Simulation summary

r2SCAN+rVV10 predicts that the Ru(10-10) surface carrying 8.7 adsorbed fluorine atoms per nm², with no termination before adsorption (cell area 0.92 nm²) (remark: from a provisional projection; its electronic state is in doubt; r2SCAN+rVV10's magnetism here may be an artefact) has an arithmetic mean of the F-Ru ICOHP over added F atoms bonded to 2 Ru of -2.40 eV and a mean fluorine–ruthenium bond order (ICOBI) for added fluorine bound to 2 Ru of 0.27.